PBEsol on HSE06 geometries gives B on C's site next to interstitial F in 4H-SiC (P63mc) (4H polytype, charge -1, spin 1/2, on the quasi-cubic site of C, about Cs symmetry, nucleus: C with 4 Si at 1.87 to 1.89 Å, 3.02 Å from the atom with the most spin, mean of 2 alike) (remark: this charge is never the stable one) an A_iso(¹³C) of 9.92 MHz, a b(¹³C) (where A∥ = a + 2b) of 3.57 MHz and a ∫(ρ↑ − ρ↓) dV over the atom's Voronoi cell of 0.033 electrons.
r2SCAN on HSE06 geometries predicts that substitutional Al neighboring substitutional Al in carbon (Fd3̄m) (charge +1, spin 1/2, about Cs symmetry, nucleus: C with 3 C at 1.49 to 1.63 Å and 2 Al at 1.79 to 2.26 Å, 4.17 Å from the atom with the most spin) (remark: in a test radical the isotropic part was over 25% off the all-electron value) has an A_iso(¹³C) of 10.0 MHz and a b(¹³C) (where A∥ = a + 2b) of 4.73 MHz.